First-principles data

amorphous Ga-Zn oxide (Ga:Zn = 1:1), Zn atom (bonded to 4 O; 3.83 Å from the defect) at interstitial H (charge -1; as a hydroxyl; nearest metals Ga at 2.4 Å, Ga at 2.6 Å, Zn at 2.7 Å, Ga at 2.8 Å and Ga at 2.8 Å) / r²SCAN (remark: such values missed their lab check; a learned potential made the glass; metals trap two of the electrons; the sign means little, as η is near 1) / ⁶⁷Zn C_Q: -8.3 MHz / asymmetry ηQ of the quadrupole coupling tensor: 0.99